Within r²SCAN, rhombohedral O12Tl6W (No. 148) is found to have a lattice constant a of 9.770 Å, a lattice constant c of 9.399 Å, a density of 10.27 g/cm³ and a mean distance to the nearest neighbour of 2.052 Å. Within r²SCAN+SOC, rhombohedral Au6Nb2Ta (No. 166) (under an applied pressure of 2 GPa) is found to have a volume of 16.9 Å³ per atom. orthorhombic AlGaNP (No. 26) (under an applied pressure of 6 GPa) was studied in PBEsol, where its volume equals 14.4 Å³ per atom. BaB2SnO6 (R-3) was studied in HSE06, where its calculated smallest direct gap equals 6.015 eV. half-Heusler lithium zinc phosphide (under an applied pressure of 3 GPa) was studied in ωB97X, where its calculated band gap equals 6.21 eV. Experimentally, LiZnP (half-Heusler, F-43m) at ambient pressure has a band gap of 2.04 eV. Within HSE06, orthorhombic CuSSeY (No. 35) is found to have a calculated smallest direct gap of 1.991 eV. orthorhombic Al2GaP3 (No. 71) was studied in MS0, where its volume equals 16.3 Å³ per atom. InSb3SeTe5 (R3m) was studied in HSE06+D3(BJ), where its calculated smallest direct gap equals 0.492 eV. Within PBEsol, rhombohedral Ag2BiCl6In (No. 146) is found to have a lowest optical phonon at the zone centre (negative if imaginary) of 39.59 cm⁻¹, a mean electronic relative permittivity of 4.802, a long-wavelength refractive index (mean over directions) of 2.191 and a birefringence (extraordinary less ordinary index) of -0.020. Within PBEsol, AuBiW2O8 (I-4) is found to have a static dielectric constant of 31.0. LiAcSbH (P3m1) was studied in PBEsol (remark: doubtful), where its mean electronic relative permittivity equals 12.16 and its long-wavelength refractive index (mean over directions) equals 3.488. orthorhombic BaAl2S4 (barium thioaluminate) (No. 40) was studied in TASK, where its hole mass (harmonic mean over directions) equals 1.264 m_e. Within HSE06, tetragonal N3Ti2Y (No. 139) (under an applied pressure of 3 GPa) is found to have a lowest optical phonon at the zone centre (negative if imaginary) of 187.2 cm⁻¹. Within EAM (force field), monoclinic Co3NiPd2Pt2 (No. 12) is found to have a volume of 12.9 Å³ per atom. cubic NTiZr3 (No. 221) was studied in HSEsol+SOC, where its volume equals 17.6 Å³ per atom. Within rev-vdW-DF2, trigonal SSeW (No. 164) ((0001)-plane biaxial strain: -0.8%) is found to have an energy relative to the unstrained cell of 2.274 meV/atom and a mean in-plane stress, positive in tension of -2.109 GPa.